[M06-SX] trigonal intermetallic NiAgCuAl5 (space group P3m1): computed bandgap energy = 0.0 eV